First-principles data

| formula | system | method | remark | minimum eigenvalue of ΔPij = Pij(saddle) − ⟨Pij(ground state)⟩, averaged over orientations, P being the elastic dipole tensor (positive for expansion) [eV] | middle eigenvalue of ΔP = P_saddle − ⟨P_ground state⟩, with ⟨ ⟩ the average over orientations (positive for lattice expansion) [eV] | maximum eigenvalue of the elastic dipole difference P_saddle − ⟨Pgs⟩, with ⟨ ⟩ the average over orientations (positive = expansive) [eV] |
|---|---|---|---|---|---|---|
| ferroelectric orthorhombic hafnium dioxide | migration of the S_O–V_O pair, path: the lowest for long-range travel along one line, charge 0 | r²SCAN | a rival form or path lies close; not checked against measurements | 3.0 | 18.6 | 24.7 |